At the PBEsol level, ordered Cd0.25Mg0.75Te0.25S0.25Se0.5 in Amm2, orthorhombic shows an electron effective mass of 0.17 mₑ.

According to PET-OMat-S (machine-learned potential), CaLaZn4 in F-43m, cubic has an average volume per atom of 20.9 Å³ per atom.

At the MACE-MPA-0 (machine-learned potential) level, HfV2Rh9 in P-3m1, trigonal (+0.8% biaxial strain in the (0001) plane) shows a lowest zone-centre optic mode frequency (negative when imaginary) of 81.76 cm^-1.

According to r²SCAN, ordered Sn0.5Ge2.5N4 in Pm, monoclinic has a calculated E_gap of 2.06 eV.

According to GFN1-xTB (tight binding), chalcopyrite Ga0.5Al0.5P (+1.5% biaxial strain in the (001) plane) has a strain energy Es of 3.084 meV per atom and an average in-plane stress (σxx + σyy)/2 (tensile > 0) of 1.479 GPa.

At the TM level, ordered ZnGa0.5Al1.5O4 in R-3m, rhombohedral (-1.2% biaxial strain in the (0001) plane) shows a calculated minimum direct band gap of 3.732 eV.

At the r²SCAN level, PtIn in P63/mmc, hexagonal shows an electronic DOS in a window of about ±0.2 eV centered on the Fermi energy of 0.313 states/eV per atom, an average Fermi velocity of 9.177 10⁵ m/s, an intraband plasma frequency ωp (isotropic average) of 6.729 eV, an intraband plasma energy for polarisation parallel to the basal plane of 7.370 eV, a Drude plasma frequency for light polarized along c of 5.218 eV and a mean ρ0 × λ over crystal directions of 12.54 10⁻¹⁶ Ω m².

According to r²SCAN, AgGaGeO4 in I-4 (remark: doubtful) has a directionally averaged hole effective mass (harmonic mean) of 3.274 mₑ.

At the r²SCAN level, RhAl3 in C2/c, monoclinic shows an average volume per atom of 14.5 Å³ per atom.

According to PBEsol, Hg2Zn3SSe4 in R3m has a lowest zone-centre optic mode frequency (negative when imaginary) of 20.77 cm^-1, a directionally averaged lattice thermal conductivity κL at room temperature of 1.993 W m-1 K-1, a lattice thermal conductivity perpendicular to the c axis at room temperature of 2.536 W m-1 K-1 and an average κL at room temperature (isotopically pure) of 2.027 W m-1 K-1.

According to HSE06, Ag2Al2Se3Te in C2 has a calculated minimum direct band gap of 2.171 eV.

At the optPBE-vdW level, AgHg2BSe4 in I-4 (+0.8% biaxial strain in the (001) plane) shows a strain energy Es of 0.415 meV per atom and an average in-plane stress (σxx + σyy)/2 (tensile > 0) of 0.347 GPa.

According to rev-vdW-DF2, ordered MgMnSi0.75Ge0.25 in I4mm, tetragonal (+1.5% uniaxial strain along [110]) (remark: not the ground state; doubtful: the result may owe much to the strain of another method's geometry) has an electronic DOS in a window of about ±0.4 eV centered on the Fermi energy of 0.617 states/eV per atom, a degree of spin polarisation around EF of -20.46 % and a highest spin magnetic moment among all atomic sites of 2.142 μB.

According to LDA, Mg4SnC2Sb in P-6m2, hexagonal has a formation energy from the elements of 0.32 eV atom⁻¹.

At the r²SCAN level, Co4Mn3Fe in Im-3m, cubic shows an average volume per atom of 11.5 Å³ per atom.

According to PET-OMAD-S (machine-learned potential), ordered InAs0.8Sb0.2 in R3m, rhombohedral (at 1 GPa) (remark: without LO-TO splitting) has a highest phonon wavenumber at q = 0 (without LO–TO splitting) of 222 cm^-1.

At the r²SCAN level, LaRu2Al2B in P4/mmm, tetragonal shows an electronic DOS in a window of about ±0.2 eV centered on the Fermi energy of 0.341 states/eV per atom, an intraband plasma frequency ωp (isotropic average) of 3.057 eV, an intraband plasma energy for polarisation parallel to the basal plane of 2.734 eV, a Drude plasma frequency for light polarized along c of 3.616 eV, a mean ρ0 × λ over crystal directions of 23.95 10⁻¹⁶ Ω m² and a basal-plane ρλ of 27.64 10⁻¹⁶ Ω m².

At the HSE06 level, BeZn4S5 in I-4m2 shows a bulk modulus of 79 GPa.

According to PBEsol, K2AlTlTe4 in I-42m, tetragonal has a longitudinal acoustic velocity (polycrystalline average) of 2.556 km s⁻¹, a speed of sound (shear waves, polycrystal) of 1.448 km s⁻¹ and a Debye temperature derived from elastic moduli of 150.2 K.

At the r²SCAN+D3(BJ)-ATM level, MgZn5O6 in P-3m1, trigonal (at 3 GPa) shows an average volume per atom of 9.4 Å³ per atom.

According to PBEsol, Zr3B4 in Immm, orthorhombic (on the lattice of Nb3B4) has an electronic DOS in a window of about ±0.2 eV centered on the Fermi energy of 0.415 states/eV per atom.

According to r²SCAN, vanadium monoxide in P4/nmm, tetragonal (+2.25% shear strain between [100] and [001]) has a calculated E_gap of 0.00 eV.

At the r²SCAN level, HfNbCAl in P63mc shows a mass density of 8.347 g cm⁻³, a mean nearest-neighbor separation of 2.382 Å, an a of 3.169 Å, a unit-cell parameter c of 14.20 Å and a mean bond length between the Al site and its 12 nearest neighbours of 3.050 Å.

At the r²SCAN level, HfTaPdSi2 in Cm shows an electronic DOS in a window of about ±0.4 eV centered on the Fermi energy of 0.317 states/eV per atom, a max. Γ phonon freq. (computed cell) of 495.2 cm^-1 and a Hf2PdSi2–Ta2PdSi2 mixing energy (Immm endmembers as reference) of -14.78 meV per atom.